At the PBE+D3(BJ) level, the niobium tungsten rhenium selenide NbW2ReSe8 (#156) (shear strain of +4.5% between the [11-20] and [1-100] directions) shows a theoretical bandgap energy of 0.00 eV.